First-principles data

compound  symmetry  system  functional  result
BaSrHfZrO<sub>6</sub>(100) surface  F-43m  -  r²SCAN  surface energy 1.20 J/m2
ThNiSi2  Cmcm  -  r²SCAN  calculated band gap 0.00 eV
Ba<sub>7</sub>AgGa<sub>5</sub>Se<sub>15</sub>  P31c  -  r²SCAN+rVV10  formation energy -1.58 eV/atom
Pr<sub>2</sub>Tb<sub>3</sub>Si<sub>4</sub>  Pnma  -  r²SCAN  shear modulus 44 GPa; Young's modulus 110 GPa
Bi<sub>4</sub>TeS<sub>5</sub>(101) surface  C2/m  -  r²SCAN+rVV10  surface energy 0.29 J/m2
clinopyroxene CaCoGe<sub>2</sub>O<sub>6</sub>  -  -  r²SCAN+U  bulk modulus 109 GPa
Ba3RuO6  P21/c  -  r²SCAN  bulk modulus 96 GPa
Ti<sub>3</sub>Zn<sub>3</sub>N  Fd-3m  neutral nitrogen-site vacancy (V<sub>N</sub>), N-rich  r²SCAN  formation energy 4.77 eV